Computed values

Calculations on InAlN2 (space group P3m1) with HSEsol yield a calculated minimum direct energy gap of 2.054 eV. In the lab, Al0.5In0.5N (alloy, wurtzite, P63mc) shows an optical gap of 2.56 eV (film, sputtered on sapphire, degenerate n-type 10^20-10^21 cm-3, Burstein-Moss shifted).
Calculations on C2 Co3 Fe3 Pb2 (space group Pmmm) ((100) in-plane biaxial strain of +1%) with PBEsol yield a density of states N(E) averaged over approximately EF ± 0.2 eV of 0.968 states/eV per atom, a spin polarization ratio near the Fermi energy of -18.36 %, a maximum spin magnetic moment on a single atom of 1.606 μ_B, an energy relative to the unstrained structure of 1.481 meV/atom and a direction-averaged in-plane stress σip (positive for tension) of 3.010 GPa.